Task: estimate the DD-PBE0 on HSE06 geometries result for a pair made of a sulfur-for-carbon substitution and a vanadium-for-silicon substitution in 4H-SiC (4H polytype, charge 0, spin 3/2, on the quasi-cubic site of C and the quasi-cubic site of Si, about Cs symmetry, nucleus: Si with 4 C at 1.81 to 1.91 Å, 3.2 Å from the atom with the most spin, mean of 2 alike) (remark: the isotropic part lacks core polarization).
Answer: isotropic ²⁹Si hyperfine parameter A_iso -20.0 MHz and anisotropic ²⁹Si hyperfine constant b (A∥ = a + 2b) -0.51 MHz

Q: What does PBEsol on HSE06 geometries give for a vanadium-for-silicon substitution in β-Si3N4 (charge -2, spin 3/2, about Cs symmetry, nucleus: Si with 4 N at 1.64 to 1.77 Å, 2.98 Å from the atom with the most spin) (remark: the isotropic part lacks core polarization)?
A: The isotropic ²⁹Si hyperfine parameter A_iso is -8.25 MHz and the anisotropic ²⁹Si hyperfine constant b (A∥ = a + 2b) is -0.37 MHz.

Q: What does PBEsol on HSE06 geometries give for the carbon-tellurium pair (C_Si–Te_Si) in diamond cubic Si (Fd-3m, No. 227) (charge +1, spin 1/2, about C3v symmetry, nucleus: Si with 4 Si at 2.35 to 2.36 Å, 5.51 Å from the atom with the most spin, mean of 3 alike) (remark: sensitive to the k-mesh; the isotropic part lacks core polarization)?
A: The isotropic ²⁹Si hyperfine parameter A_iso is -7.09 MHz and the anisotropic ²⁹Si hyperfine constant b (A∥ = a + 2b) is -1.34 MHz.